TlHSe [I4mm, #107] by rev-vdW-DF2 → hole mass (harmonic mean over directions) 0.414 m_e
SnIr₃Ti₃Li₃Si₂ [Imm2, #44], +0.75% biaxial strain in the (100) plane by HSE06 hybrid DFT → volume 13.9 Å³ per atom
CsGeF₃ [R3c, #161] by r2SCAN meta-GGA → computed band gap 4.79 eV
InZnPtTi [F4̄3m, #216] by r2SCAN meta-GGA → density of states within about 0.2 eV of the Fermi level 0.508 states/eV per atom, mean Fermi velocity 3.887 10⁵ m/s, Drude plasma energy (mean over directions) 4.148 eV, resistivity times mean free path, ρλ (mean over directions) 13.77 10⁻¹⁶ Ω m²